Calculated properties

Task: estimate the r²SCAN on HSE06 geometries result for a molybdenum atom occupying a zinc lattice site in B4 zinc oxide (charge +2, spin 1, about C3v symmetry, nucleus: Zn with 4 O at 1.96 to 2.03 Å, 3.45 Å from the atom with the most spin, mean of 3 alike) (remark: the isotropic part lacks core polarization).
Answer: ⁶⁷Zn isotropic hyperfine interaction A_iso 6.32 MHz and ⁶⁷Zn anisotropic hyperfine constant b (A∥ = a + 2b) 0.28 MHz

Task: estimate the r²SCAN on HSE06 geometries result for interstitial Zn in zinc-blende SiGe in F-43m (an ordered alloy, charge +1, spin 1/2, about Td symmetry, nucleus: Zn with 4 Si at 2.50 Å and 6 Ge at 2.83 Å, part of the defect and with the most spin) (remark: the isotropic part lacks core polarization).
Answer: ⁶⁷Zn isotropic hyperfine interaction A_iso 774 MHz and ⁶⁷Zn anisotropic hyperfine constant b (A∥ = a + 2b) 0.00 MHz

Q: What does r²SCAN on HSE06 geometries give for a pair made of a magnesium atom occupying a zinc lattice site and a tungsten atom occupying an indium lattice site in IGZO in P2/m, #10 (Ga and Zn ordered in rows, charge +2, spin 1/2, on the In site with 6 O at a mean 2.19 Å, about C1 symmetry, nucleus: Zn with 4 O at 1.96 to 2.06 Å, 3.57 Å from the atom with the most spin) (remark: sensitive to the k-mesh; the isotropic part lacks core polarization)?
A: The ⁶⁷Zn isotropic hyperfine interaction A_iso is 4.55 MHz and the ⁶⁷Zn anisotropic hyperfine constant b (A∥ = a + 2b) is 0.28 MHz.